Y$_2$Al$_3$In$_3$N$_8$ (R-3m) was studied in DFT-PBEsol (remark: doubtful: the cell and its end members may not have kept one structure), where its energy of mixing from YIn3N4 and YAl3N4 in the R-3m structure equals 71.04 meV/atom.